Simulation summary

We ran GGA-PBE on the (100) face of BaCuRuAs2 (I-4m2, #119) (d_slab = 4.1 Å) and found that its work function is 4.19 eV.
When the (11-20) face of NiAs-type NiBi (d_slab = 8.2 Å) is calculated with r²SCAN, the work function is 4.39 eV.
When the (100) surface of NbWCr2N2 (P4/nmm) (4.5 Å film) is calculated with r²SCAN (remark: doubtful), the work function is 4.29 eV.
We ran vdW-DF2 on the (311) surface of NiSi2 (Fm-3m) (8.1 Å film) and found that its work function is 4.96 eV. When NiSi2 (Fm-3m) is measured, the work function is 5.03 eV.
We ran revPBE on the (0001) face of β-MoSi2 (P6_222, #180) (d_slab = 8.8 Å) and found that its work function is 4.05 eV. As measured, MoSi2 (I4/mmm) has a work function of 4.73 eV.
We ran GGA-PBE on the (101) face of YCo2B2 (I4/mmm, #139) (d_slab = 13.3 Å) and found that its work function is 4.80 eV.
When a two-dimensional structure of TiS2 (P-3m1, #164) (2-layer) is calculated with rVV10, the work function is 5.91 eV.
We ran r²SCAN on the (001) face of PdAu2 (I4/mmm, #139) (d_slab = 18.1 Å) and found that its work function is 5.19 eV.
When the (10-10) face of CdAl (R-3m, #166) (d_slab = 6.0 Å) is calculated with PBE+D3, the work function is 4.11 eV.
We ran HSEsol on a (10-10) film of WN (about 8 Å thick, with Ta for the outermost W) (remark: doubtful: this k-mesh is coarse for a metal) and found that its work function is 4.43 eV.
We ran GGA-PBE on the (010) face of HfWO4 (Pmmm, #47) (d_slab = 17.1 Å) and found that its work function is 3.30 eV.
When the (111) face of Ag3Pd (Pm-3m, #221) (d_slab = 9.4 Å) is calculated with RPBE, the work function is 4.26 eV.